Calculated properties

GdS [Fm-3m], (110) surface, 3.9 Å film
functional: r²SCAN
remark: not the ground state; doubtful
N(E) within ~0.2 eV of EF: 0.614 states/eV per atom
spin polarization near the Fermi level: 47.87 %

O1-cobalt(IV) oxide, sheet, number of layers: 3
functional: optB88-vdW
N(E) within ~0.2 eV of EF: 0.837 states/eV per atom
spin polarization near the Fermi level: -62.50 %
largest atomic spin magnetic moment: 0.695 μB

hexagonal AlCu [P-6m2], (11-20)-oriented surface, 13.8 Å thick layer
functional: LDA
N(E) within ~0.2 eV of EF: 0.247 states/eV per atom

monoclinic Ta6C5Si [C2/m], (100)-oriented surface, 9.7 Å thick layer
functional: GGA-PBE
N(E) within ~0.2 eV of EF: 0.374 states/eV per atom

rhombohedral iron palladium (FePd) [R-3m], (11-20)-oriented surface, 5.4 Å thick layer
functional: LDA
N(E) within ~0.2 eV of EF: 0.895 states/eV per atom
spin polarization near the Fermi level: -69.23 %
largest atomic spin magnetic moment: 3.054 μB

orthorhombic CaAg [Cmcm], (001)-oriented surface, 4.7 Å thick layer
functional: r2SCAN+rVV10
remark: doubtful
N(E) within ~0.2 eV of EF: 0.340 states/eV per atom

ZnSiCS [R3m], sheet, 3 layers
functional: r2SCAN+D3(BJ)
N(E) within ~0.2 eV of EF: 0.177 states/eV per atom

monoclinic NiFe [C2], (100)-oriented surface, 4.0 Å thick layer
functional: r²SCAN
N(E) within ~0.2 eV of EF: 0.685 states/eV per atom
spin polarization near the Fermi level: -64.16 %
largest atomic spin magnetic moment: 3.109 μB

Hf2NbN3 [P-3m1]
functional: GGA-PBE
N(E) within ~0.2 eV of EF: 0.339 states/eV per atom

ZrTaN2 [P-6m2], (11-20) surface, 6.1 Å film
functional: GGA-PBE
N(E) within ~0.2 eV of EF: 0.471 states/eV per atom

tetragonal Nb5CN4 [I4/m], (001)-oriented surface, 8.8 Å thick layer
functional: r²SCAN
N(E) within ~0.2 eV of EF: 0.475 states/eV per atom

monoclinic LiAg2 [P2/m], (001)-oriented surface, 20.2 Å thick layer
functional: GGA-PBE
N(E) within ~0.2 eV of EF: 0.298 states/eV per atom

HfC, (001) film, about 12 Å thick
functional: WC
N(E) within ~0.2 eV of EF: 0.146 states/eV per atom

monoclinic TaTi2Se6 [C2/m]
functional: r2SCAN+SOC
N(E) within ~0.2 eV of EF: 0.421 states/eV per atom

HfTi2Fe [P4/mmm], (110) surface, 6.3 Å film
functional: GGA-PBE
remark: doubtful
N(E) within ~0.2 eV of EF: 1.115 states/eV per atom

Ti2AlN [P63/mmc], (11-20) surface, 7.5 Å film
functional: r²SCAN
N(E) within ~0.2 eV of EF: 0.602 states/eV per atom

tetragonal In2BP2As [I-4m2], (100)-oriented surface, 5.7 Å thick layer
functional: GGA-PBE
N(E) within ~0.2 eV of EF: 0.167 states/eV per atom

trigonal TiSnSe [P3m1], (11-20)-oriented surface, 6.7 Å thick layer
functional: GGA-PBE
N(E) within ~0.2 eV of EF: 0.762 states/eV per atom

orthorhombic In2B [Pnnm], (001)-oriented surface, 9.5 Å thick layer
functional: LDA (VWN)
N(E) within ~0.2 eV of EF: 0.431 states/eV per atom

aluminium diboride (AlB2), (11-20) film, ~8 Å thick, outermost Al replaced by W
functional: SCAN
N(E) within ~0.2 eV of EF: 0.227 states/eV per atom

tetragonal HfBiZn [P4/mmm], (110)-oriented surface, 9.1 Å thick layer
functional: r²SCAN
remark: doubtful: the cells may differ in a second way, such as a distortion that only some of them made, so their differences needn't come from the stated change
N(E) within ~0.2 eV of EF: 0.514 states/eV per atom

Hf2TaC3 [C2/m], (100) surface, 20.4 Å film
functional: GGA-PBE
remark: doubtful: the k-mesh, or the interpolation on it, may be too coarse
N(E) within ~0.2 eV of EF: 0.209 states/eV per atom

CsK [P4/mmm], (101) surface, 11.7 Å film
functional: PBEsol+D3(BJ)
N(E) within ~0.2 eV of EF: 0.918 states/eV per atom

orthorhombic iridium monosilicide, (001)-oriented surface, 9.4 Å thick layer
functional: GGA-PBE
N(E) within ~0.2 eV of EF: 0.514 states/eV per atom

Pt2GeSi [Pmma], (100) surface, 4.9 Å film
functional: GGA-PBEsol
remark: doubtful
N(E) within ~0.2 eV of EF: 0.172 states/eV per atom

orthorhombic Ti2ZnSi [Pmmm], (110)-oriented surface, 9.0 Å thick layer
functional: optB88-vdW
N(E) within ~0.2 eV of EF: 1.078 states/eV per atom

trigonal MgAl2 [P-3m1], (10-11)-oriented surface, 10.1 Å thick layer
functional: BLYP
N(E) within ~0.2 eV of EF: 0.451 states/eV per atom

monoclinic CrTaN2 [Cm], (010)-oriented surface, 4.1 Å thick layer
functional: r²SCAN
remark: not the ground state
N(E) within ~0.2 eV of EF: 0.528 states/eV per atom
spin polarization near the Fermi level: 16.67 %
largest atomic spin magnetic moment: 2.245 μB

C49 HfSi2 [Cmcm], (100) surface, 9.1 Å film
functional: GGA-PBEsol
N(E) within ~0.2 eV of EF: 0.504 states/eV per atom

rhombohedral GeSiCSn [R3m], (11-20)-oriented surface, 5.7 Å thick layer
functional: GGA-PBEsol
N(E) within ~0.2 eV of EF: 0.474 states/eV per atom

rhombohedral Hf2ZrCN [R3m], (11-20)-oriented surface, 9.7 Å thick layer
functional: r²SCAN
N(E) within ~0.2 eV of EF: 0.663 states/eV per atom

AuIn4 [Ccce], (110) surface, 11.4 Å film
functional: GGA-PBE
N(E) within ~0.2 eV of EF: 0.394 states/eV per atom